According to r²SCAN, a Ga atom (bonded to 5 O; 3.02 Å from the defect) at interstitial H (charge +1; as a hydroxyl; nearest metals Zn at 2.4 Å, Zn at 2.5 Å, Zn at 2.5 Å, Ga at 3.0 Å and Zn at 3.0 Å) in a-GaZnO (Ga:Zn = 1:1) (remark: not checked against measurements; a learned potential made the glass; without the cell's charged background, about 0.2 eV higher per unit of positive charge; with the core hole its sign may differ) has a Ga 1s XPS binding energy shift (initial-state approximation) referenced to the mean of all Ga sites in the defect-free film of 0.06 eV and a Ga 1s binding energy shift in the initial-state approximation, relative to the same atom without the defect of 0.16 eV.
At the HSE06-D3(BJ)//r2SCAN+rVV10 with a ωB97M-V cluster correction level, the etch step (*Ge)2(*GeH)GeBr + HF(g) → (*Ge)2GeBrF + *GeH2 (HF breaking the Ge-Ge dimer bond) on Ge(100)-(2×1):H with one H per dimer atom (computational cell spanning 1.28 nm² in the surface plane) (remark: not checked against measurements) shows a ΔE_ads prior to reaction (< 0 when bound) of -0.30 eV and a relative energy of the product (separated reactants = 0) of -0.43 eV.
At the PBEsol ΔSCF on r2SCAN+rVV10 geometries level, a C atom (in C6H18N3Ti; bonded to 3 H and N; one of 6 alike) of the adsorbed product of the step Ti(NMe2)4 → Ti(NMe2)3* + NMe2* on Mo(110) with half a monolayer of O adsorbed at three-fold hollows in a (2×1) pattern (adsorbate coverage of 0.89 per nm²) (remark: not checked against measurements; the product may have lower forms) shows a core-level C 1s binding-energy shift (relative to C bonded to 3 H and N in gaseous Ti(NMe2)4, a mean over 8 such atoms, after adding the adsorbate-free surface's work function) of -0.33 eV.
At the PW6B95-D3(BJ)//ωB97X-D3(BJ) level, the vapor-phase ligand metathesis of Ti(CH3)3Cl with Al(CH3)3 giving Ti(CH3)4 and Al(CH3)2Cl (remark: not checked against measurements) shows a heat of reaction ΔH at 298 K of 32.3 kJ mol⁻¹.
According to PBE0-D3(BJ)/SMD//B3LYP-D4, the oxidation of the Ge–Si bond in SiGe (modeled by the cluster GeH(SiH3)(OH)-SiH3) by H2O2 combined with HCl in aqueous solution (3 more explicit waters, c(etchant) = 1 mol/L, etchant preassembled, oxidation in multiple steps) (remark: this method missed its lab check; the change with temperature is unreliable; ωB97M-V's barriers for Ge and SiGe are far above those from measured etch rates) has a log10 of the pseudo-first-order Eyring rate constant per bond in s⁻¹ at 80 °C and 1 mol/L preassociated etchant of -1.9.
According to r²SCAN, zirconium incorporated on the aluminum sublattice in OsAl in Pm-3m, No. 221 (remark: not checked against measurements) has a heat of solution of zirconium (references: bulk Zr and bulk Al) of -0.08 eV.
At the HSE level, palladium incorporated on the silicon sublattice in beta-Si3N4 (charge -3, spin 1/2, about C1 symmetry, nucleus: N with 3 Si at 1.72 to 1.80 Å, 3.03 Å from the atom with the most spin) shows a ¹⁴N isotropic hyperfine coupling constant of 4.42 MHz, a dipolar hyperfine coupling T of ¹⁴N (A∥ = A_iso + 2T) of 0.47 MHz, a C_Q(¹⁴N) of -2.23 MHz, a η_Q of 0.13, a ∫(ρ↑ − ρ↓) dV over the atom's Voronoi cell of 0.009 electrons and a PAW-sphere s spin population of the atom of 0.001 electrons.
According to HSE, indium incorporated on the hafnium sublattice neighboring indium incorporated on the hafnium sublattice in monoclinic HfO2 (charge -1, spin 1/2, about C1 symmetry, nucleus: O with 1 Hf at 2.12 Å and 2 In at 2.19 to 2.27 Å, with the most spin) (remark: this charge is never the stable one) has a N_p↑ − N_p↓ in the atom's PAW sphere of 0.683 electrons.
According to rev-vdW-DF2, one Bi atom adsorbed on Si(111) with each topmost Si atom capped by a single Cl (remark: the same calculation in r2SCAN+rVV10 missed its lab check on barriers; a barrier under about 0.01 eV isn't resolved; the adatom is metastable, as it's lower once it enters or rearranges the surface) has a lowest hopping diffusion barrier of 0.008 eV.
According to r2SCAN+rVV10//rev-vdW-DF2, the reaction TiCl2* + H* → TiCl* + HCl* on Si/Ti-terminated Ti5Si3(0001) (remark: this method puts whole depositions too far uphill; run without spin, with rev-vdW-DF2's change with spin added; the program warned about an electronic state) has a ΔE of reaction with adsorbates at infinite separation of 3.38 eV.
According to PBEsol on r2SCAN geometries, a knocked-on molybdenum atom in MoS2 (2H polytype, coordination 6 to S, 150-atom box at 0 K, r2SCAN+rVV10-relaxed lattice, recoil direction about 3° from [10-10], 65° away from a neighbour bond, impact parameter 1.4 Å relative to the Mo atom 2.8 Å ahead, single 51.4 eV recoil trajectory) (remark: not checked against measurements) has a trajectory's peak potential energy above that of the defect-free crystal of 38.40 eV.
At the LAK on r2SCAN geometries level, the P-4m2 phase of Si3Ge with manganese substituted for 2.08% of its silicon atoms (7.5×10²⁰ dopants per cm³) (ordered-alloy crystal, periodically repeated neutral dopant, C2v site next to 2 Si and 2 Ge, fixed undoped r2SCAN cell, no spin–orbit coupling) (remark: not checked against measurements; another form is close in energy, and other methods may prefer it; its carriers are neither clearly free nor bound) shows an energy of the conduction valley at 0.33 along Γ→Z above the CBM, undoped host of 0.156 eV and a change upon doping in the energy offset from the CBM of the conduction valley at fractional position 0.33 on the path from Γ to Z of -0.003 eV.
At the HSE06 on r2SCAN geometries level, a Zn atom (bonded to 3 O and 1 H; to 4 O without the defect; 1.71 Å from the defect) at an O vacancy holding one H (charge +1; as H on metal; the missing O was bonded to 1 In and 2 Zn; nearest metals Zn at 1.8 Å, Zn at 1.9 Å, In at 2.4 Å, In at 3.4 Å and Zn at 3.5 Å) in a-InZnO (In:Zn = 1:1) (remark: such values missed their lab check; a learned potential made the glass) shows a nuclear quadrupole coupling constant C_Q of ⁶⁷Zn of -17.1 MHz.
At the B3LYP-D4/C-PCM level, the transition state in the aqueous cleavage of the Si-Si bond of SiH-Si at a corner of a ten-atom cage cut from silicon and capped with H, as on a (111) face (a cluster model of silicon) by HF with H3O⁺ (3 further explicit waters, etchant at 1 mol/L, its parts already together, direct path with no adduct; at this point: Si-F forms, Si-Si breaks and 3 H transfers) shows a Si–Si_LG distance (LG: leaving group) of 3.466 Å, a magnitude of the unstable-mode frequency of 208 cm^-1, a Si···F distance for the bond being formed of 1.691 Å and an angle between the forming bond and the leaving-group bond of 174 deg.
According to GGA-PBEsol, a Zr monomer at a close-packed step on Al(100) (remark: the same calculation in r2SCAN+rVV10 missed its lab check on metal adatoms; the adatom is metastable, as it's lower once it enters or rearranges the surface) has an adatom adsorption energy at the lower step edge, referenced to the isolated atom (negative if bound) of -5.878 eV.
At the GGA-PBEsol level, random substitution of rhodium by hafnium in Rh in Fm-3m, No. 225 (concentration of 12.0 per 100 host sites) shows an RMS atomic displacement from lattice sites of 0.08 Å and a largest principal strain against the perfect crystal at equal volume, in any cell, uncertain by up to 2 points of 0.2 %.
According to r²SCAN, a regular Si-O bond near the interface of SiO2 on the polar faces of 4H-SiC (model 3) (0.2 Å into the amorphous SiO2 from interface 1, the Si face, (0001), of 4H-SiC against SiO2, total charge 0, reaction: Si-O + H2 → Si-H + H-O) (remark: one path at one site in one model; not checked against measurements) has an activation energy of the forward reaction of 2.07 eV, a reverse activation energy of 1.86 eV and a ΔE_rxn of 0.21 eV.
At the r2SCAN ΔSCF on r2SCAN+rVV10 geometries level, a surface Ga atom (bonded to H and 3 O; 0.2 Å below the adsorbate-free surface's top heavy atom) beside reacted B2H6 (split into B2H5 (on O) and H (on Ga)) on bare (010) face of beta-Ga2O3 (adsorbate coverage of 0.73 per nm²) (remark: its lab check passed, but had no case like this; the surface is metastable, as it has a lower form; other products may be lower) shows a ΔE_B(Ga 2p3/2) relative to the substrate line of -0.40 eV, a Ga 2p3/2 initial-state shift vs. the substrate line of -0.27 eV and a relaxation contribution to the Ga 2p3/2 chemical shift with respect to the substrate peak of -0.13 eV.
At the r2SCAN+rVV10 level, SiHMe3 adsorbed on amorphous Al2O3 with 7.2 F per nm² (molecularly adsorbed at 0.90 per nm²) (remark: one small patch, and a learned potential made the glass; the surface is metastable, as it has a lower form) shows a net QTAIM charge of the adsorbate of 0.05 e and an adsorbate-induced shift of the vacuum level of -0.93 eV.
At the r2SCAN ΔSCF on r2SCAN+rVV10 geometries level, a C atom (in C2H5S; bonded to 2 H, C and S) of reacted EtSH (split into C2H5S (on Y) and H (on O)) on fluorinated bixbyite Y2O3(111), with 3.1 bridging F per nm² (coverage 0.52 per nm²) (remark: not checked against measurements; other products may be lower) shows a CLS of C 1s relative to C bonded to 2 H, C and S in ethanethiol vapour of -1.55 eV, an initial-state part of the C 1s shift (relative to C bonded to 2 H, C and S in gaseous EtSH) of -0.26 eV and a final-state (screening) part of the C 1s shift (relative to C bonded to 2 H, C and S in gaseous EtSH) of -1.29 eV.
At the ωB97M-V/SMD//B3LYP-D4 level, the initial intermediate in the scission of the Si-N bond of SiF3-NHSiH3, a molecular model of silicon nitride, by H3PO4(aq) (4 further explicit waters, etchant at 1 mol/L, associative path; at this point: adduct) shows a Wiberg bond index (WBI) for the Si-N bond to the departing group of 0.81, an IAO-derived charge of the silicon center of 1.97 e, an IAO charge on the leaving N of -1.20 e and a bond order (Wiberg) of the new Si–O linkage of 0.46.
At the r2SCAN+rVV10 level, the band of the O-H stretch of hydrogen-bonded OH bonded to three Mg (the higher in wavenumber of 2 such; one mode per cell) at the reacting site after the step O-H* + Hf(NMe2)4 → O-Hf(NMe2)3* + HNMe2 on MgO(111) surface carrying 13.1 bridging OH groups per nm² (cell covering 0.9 square nanometres) (remark: not checked against measurements; the product may have lower forms) shows an infrared intensity I_⊥ (per cell, field perpendicular to the surface plane) of 94 km/mol.
At the optB88-vdW on rev-vdW-DF2 geometries level, an ordered monolayer of the carboxylic acid C8H8O2 (R-COOH → RCOO* + ½ H2, R = benzyl) on clean Cu(100) (2-molecule cell, 3.94 molecules/nm²) (remark: not checked against measurements) shows a reaction energy per molecule relative to the uncoated surface and gas-phase molecules (negative = favorable) of -1.65 eV.
According to r2SCAN+rVV10, tetragonal (P42/nmc) ZrO2:Al with Al at a cation-site fraction of 12.5% and compensating V_O at an O-site fraction of 3.12% (in-plane lattice fixed to the polar phase's (001) plane at -2% biaxial strain, most stable orientation of this phase, one Zr28Al4O62 special quasirandom structure) (remark: not checked against measurements; the tetragonal cell is distorted, and is tetragonal only on average) has a calculated energy band gap (counting any defect levels) of 4.17 eV.
At the r²SCAN level, an O atom (bonded to 4 In; 3.95 Å from the defect) at interstitial H (charge -1; as a hydroxyl; nearest metals Ga at 2.3 Å, Zn at 2.5 Å, In at 2.6 Å, Ga at 3.1 Å and In at 3.1 Å) in In-Ga-Zn oxide (amorphous, 2:3:1 metal atomic ratio) (remark: not checked against measurements; a learned potential made the glass; metals trap two of the electrons, and in HSE06 such forms are almost never as stable as charge +1; includes a lasting rearrangement of the glass; without the cell's charged background, about 0.2 eV higher per unit of positive charge; with the core hole its sign may differ) shows an O 1s XPS binding energy shift (initial-state approximation) referenced to the mean of all O sites in the defect-free film of 0.13 eV and an O 1s binding energy shift in the initial-state approximation, relative to the same atom without the defect of -0.09 eV.
At the HISS level, interstitial O near the interface of amorphous SiO2 on amorphous InGaZnO4 (model 2) (4.0 Å into the amorphous InGaZnO4 from interface 2, bonded to 2 In + 1 Zn at charge +2, bonded to 2 In + 1 Zn at charge -2) (remark: one site in one model; the defect moves or rebonds away from this site; the same calculation in HSE06 missed its lab check) shows a thermodynamic charge-state transition energy (+1/0) measured from the valence band top of amorphous InGaZnO4 of 1.67 eV.
At the B3LYP-D4/C-PCM level, the intermediate in the aqueous cleavage of the Si-C bond of Si(OH)F2-CH2SiH3 (a cluster model of SiC or SiCO) by NH2O⁻ (3 further explicit waters, etchant at 1 mol/L, associative path; at this point: adduct) shows a Si-C bond distance (bond to the leaving group) of 1.942 Å.
At the r²SCAN level, an O vacancy with added 2 H near the interface of orthorhombic Hf0.5Zr0.5O2(100) on amorphous SiO2 (1.9 Å into the amorphous SiO2 from interface 1) (remark: one site in one model; one charge is only metastable; the passivant doesn't stay bonded at the defect; the same calculation in HSE06 missed its lab check) shows a trap energy above the o-Hf0.5Zr0.5O2 valence band maximum, +2/+1 transition of 4.69 eV and a trap energy above the o-Hf0.5Zr0.5O2 valence band maximum, 0/-1 transition of 4.51 eV.
According to rev-vdW-DF2, the decomposition SiH3N(CH3)2* → N(CH3)2* + SiH3* at 0.6 iPr-dad nm⁻² precoverage on Ni/Si-terminated NiSi(111) (1.54 nm² cell, iPr-dad: 1,4-diisopropyl-1,4-diazabutadiene) has a nitrogen-silicon distance in the activated complex (bond being broken) of 2.55 Å, a rigid-slab imaginary frequency at the first-order saddle point, given as a positive number of 23 cm^-1, a net QTAIM charge on the adsorbate in the transition state of -0.74 e and an E_ZPE(TS) − E_ZPE(IS) of -0.02 eV.
At the r2SCAN on HSE06 geometries level, carbon incorporated on the nitrogen sublattice neighboring a vacancy on the nitrogen sublattice in h-BN in P6_3/mmc, No. 194 (at the measured lattice, charge +1, spin 1/2, about Cs symmetry, nucleus: B with 1 N at 1.41 Å and 1 C at 1.51 Å, 1.51 Å from the atom with the most spin) shows a C_Q(¹¹B) of -4.02 MHz and a ∫(ρ↑ − ρ↓) dV over the atom's Voronoi cell of 0.052 electrons.
According to RPBE, B diffusion along the Σ = 9 (221)[1-10] symmetric tilt boundary in body-centered cubic W (remark: the same calculation in r2SCAN missed its lab check) has a relative stability of substitutional B (energy above the lowest-energy B state there) of 0.00 eV and an interstitial boron energy relative to the most stable boron state there of 0.13 eV.
According to HSE, interstitial O near the interface of Al2O3 on GaN(0001) (5.4 Å into the GaN from interface 2, the N face, (000-1), of GaN against Al2O3, bonded to 4 Ga at charge +2, bonded to 2 Ga + 1 N at charge 0) (remark: one site in one model; includes a wider rearrangement of the stack; the defect moves or rebonds away from this site; this method missed its lab check) has an effective correlation energy U_eff at charge state +1 of 0.27 eV.